Compound & Symmetry & Functional & Result \\
\hline
Cs3Bi2Cl9 & P-3m1, trigonal & r2SCAN+rVV10 & maximum Brillouin figure of merit n⁷p²/(ρv) 466.6 10⁻⁹ m² s/kg; pressure dependence of the mean index of refraction d⟨n⟩/dP 50.48 10⁻³ per GPa; highest photoelastic stress coefficient 6 per TPa; maximum M2 (longitudinal acoustic mode) 40.26 10⁻¹⁵ s³/kg \\
PbIBr & Pnma, orthorhombic & r2SCAN+rVV10 & maximum Brillouin figure of merit n⁷p²/(ρv) 4193.9 10⁻⁹ m² s/kg; pressure dependence of the mean index of refraction d⟨n⟩/dP 103.38 10⁻³ per GPa; highest photoelastic stress coefficient 90.6 per TPa; maximum M2 (longitudinal acoustic mode) 596.65 10⁻¹⁵ s³/kg \\
Ba2AlH7 & C2/c, monoclinic & r2SCAN+rVV10 & maximum Brillouin figure of merit n⁷p²/(ρv) 293.8 10⁻⁹ m² s/kg; pressure dependence of the mean index of refraction d⟨n⟩/dP 16.47 10⁻³ per GPa; highest photoelastic stress coefficient 7.42 per TPa; maximum M2 (longitudinal acoustic mode) 9.20 10⁻¹⁵ s³/kg \\
Rb3(N3)F2 & C2/m, monoclinic & DFT (r2SCAN) & maximum Brillouin figure of merit n⁷p²/(ρv) 1184.1 10⁻⁹ m² s/kg \\
NaIrS2 & R-3m & r2SCAN+rVV10 & maximum Brillouin figure of merit n⁷p²/(ρv) 1181 10⁻⁹ m² s/kg; pressure dependence of the mean index of refraction d⟨n⟩/dP 6.42 10⁻³ per GPa; highest photoelastic stress coefficient 34.14 per TPa; maximum M2 (longitudinal acoustic mode) 21.24 10⁻¹⁵ s³/kg \\
MgPH & C2, monoclinic & r2SCAN+rVV10 & maximum Brillouin figure of merit n⁷p²/(ρv) 301 10⁻⁹ m² s/kg; pressure dependence of the mean index of refraction d⟨n⟩/dP 7.27 10⁻³ per GPa; highest photoelastic stress coefficient 25.26 per TPa; maximum M2 (longitudinal acoustic mode) 3.54 10⁻¹⁵ s³/kg \\
CuInAl4S8 & R3m, rhombohedral & r2SCAN+rVV10 & maximum Brillouin figure of merit n⁷p²/(ρv) 66.9 10⁻⁹ m² s/kg; pressure dependence of the mean index of refraction d⟨n⟩/dP 1.06 10⁻³ per GPa; highest photoelastic stress coefficient 11.6 per TPa; maximum M2 (longitudinal acoustic mode) 0.60 10⁻¹⁵ s³/kg \\
CaV2O6 & C2/m & r2SCAN+rVV10 & maximum Brillouin figure of merit n⁷p²/(ρv) 1682 10⁻⁹ m² s/kg \\
Cs2OsO2F4 & I4/mmm, tetragonal & r2SCAN+rVV10 & maximum Brillouin figure of merit n⁷p²/(ρv) 193.5 10⁻⁹ m² s/kg; pressure dependence of the mean index of refraction d⟨n⟩/dP 25.80 10⁻³ per GPa; highest photoelastic stress coefficient 6.11 per TPa; maximum M2 (longitudinal acoustic mode) 20.7 10⁻¹⁵ s³/kg \\
vacancy-ordered double perovskite Cs2PtBr6 & - & r2SCAN+rVV10 & maximum Brillouin figure of merit n⁷p²/(ρv) 1044.9 10⁻⁹ m² s/kg; pressure dependence of the mean index of refraction d⟨n⟩/dP 82.50 10⁻³ per GPa; highest photoelastic stress coefficient 40.6 per TPa; maximum M2 (longitudinal acoustic mode) 189.6 10⁻¹⁵ s³/kg \\
Cs2LiLaI6 & P2_1/c, monoclinic & r2SCAN+rVV10 & maximum Brillouin figure of merit n⁷p²/(ρv) 514 10⁻⁹ m² s/kg; pressure dependence of the mean index of refraction d⟨n⟩/dP 46.82 10⁻³ per GPa; highest photoelastic stress coefficient 14.85 per TPa; maximum M2 (longitudinal acoustic mode) 58.48 10⁻¹⁵ s³/kg \\
K3AgCl4 & R3m & r2SCAN+rVV10 & maximum Brillouin figure of merit n⁷p²/(ρv) 549.6 10⁻⁹ m² s/kg; pressure dependence of the mean index of refraction d⟨n⟩/dP 42.51 10⁻³ per GPa; highest photoelastic stress coefficient 21.4 per TPa; maximum M2 (longitudinal acoustic mode) 40.14 10⁻¹⁵ s³/kg \\
Ag5AsS4Cl2 & Amm2, orthorhombic & r2SCAN+rVV10 & maximum Brillouin figure of merit n⁷p²/(ρv) 1285.1 10⁻⁹ m² s/kg; pressure dependence of the mean index of refraction d⟨n⟩/dP 19.17 10⁻³ per GPa; maximum M2 (longitudinal acoustic mode) 48.7 10⁻¹⁵ s³/kg \\
tetragonal spinel LiZnNbO4 & P4322 & r2SCAN+rVV10 & maximum Brillouin figure of merit n⁷p²/(ρv) 132.9 10⁻⁹ m² s/kg; pressure dependence of the mean index of refraction d⟨n⟩/dP 2.09 10⁻³ per GPa; highest photoelastic stress coefficient 6.2 per TPa; maximum M2 (longitudinal acoustic mode) 1.51 10⁻¹⁵ s³/kg \\
RbAlSiTe4 & Ama2, orthorhombic & r2SCAN+rVV10 & maximum Brillouin figure of merit n⁷p²/(ρv) 3257 10⁻⁹ m² s/kg; pressure dependence of the mean index of refraction d⟨n⟩/dP 112.09 10⁻³ per GPa; highest photoelastic stress coefficient 110.94 per TPa; maximum M2 (longitudinal acoustic mode) 379.5 10⁻¹⁵ s³/kg \\
K4HgP2 & R-3m, rhombohedral & r2SCAN+rVV10 & maximum Brillouin figure of merit n⁷p²/(ρv) 81.7 10⁻⁹ m² s/kg; pressure dependence of the mean index of refraction d⟨n⟩/dP 3.34 10⁻³ per GPa; highest photoelastic stress coefficient 26.9 per TPa; maximum M2 (longitudinal acoustic mode) 3.12 10⁻¹⁵ s³/kg \\
BiMgSe2I & C2/m, monoclinic & r2SCAN+rVV10 & maximum Brillouin figure of merit n⁷p²/(ρv) 2137 10⁻⁹ m² s/kg; pressure dependence of the mean index of refraction d⟨n⟩/dP 40.18 10⁻³ per GPa; highest photoelastic stress coefficient 37 per TPa; maximum M2 (longitudinal acoustic mode) 124.4 10⁻¹⁵ s³/kg \\
orthorhombic perovskite BaZrS3 & - & r2SCAN+rVV10 & maximum Brillouin figure of merit n⁷p²/(ρv) 837.2 10⁻⁹ m² s/kg; pressure dependence of the mean index of refraction d⟨n⟩/dP 10.20 10⁻³ per GPa; highest photoelastic stress coefficient 13.7 per TPa; maximum M2 (longitudinal acoustic mode) 10.68 10⁻¹⁵ s³/kg \\
RbBr3 & Pnma, orthorhombic & r2SCAN+rVV10 & maximum Brillouin figure of merit n⁷p²/(ρv) 2247 10⁻⁹ m² s/kg; pressure dependence of the mean index of refraction d⟨n⟩/dP 66.49 10⁻³ per GPa; highest photoelastic stress coefficient 126.04 per TPa; maximum M2 (longitudinal acoustic mode) 204.15 10⁻¹⁵ s³/kg \\
LiY(CN2)2 & Pbcn, orthorhombic & r2SCAN+rVV10 & maximum Brillouin figure of merit n⁷p²/(ρv) 748.1 10⁻⁹ m² s/kg; pressure dependence of the mean index of refraction d⟨n⟩/dP 10.70 10⁻³ per GPa; maximum M2 (longitudinal acoustic mode) 6.80 10⁻¹⁵ s³/kg \\
Na2Li3AuO4 & C2/m, monoclinic & r2SCAN+rVV10 & maximum Brillouin figure of merit n⁷p²/(ρv) 55.6 10⁻⁹ m² s/kg; pressure dependence of the mean index of refraction d⟨n⟩/dP 2.77 10⁻³ per GPa; highest photoelastic stress coefficient 8.1 per TPa; maximum M2 (longitudinal acoustic mode) 1.38 10⁻¹⁵ s³/kg \\
BaAu2(SO4)4 & C2/m & r2SCAN+rVV10 & maximum Brillouin figure of merit n⁷p²/(ρv) 519.1 10⁻⁹ m² s/kg; pressure dependence of the mean index of refraction d⟨n⟩/dP 27.07 10⁻³ per GPa; highest photoelastic stress coefficient 22.9 per TPa; maximum M2 (longitudinal acoustic mode) 32.72 10⁻¹⁵ s³/kg \\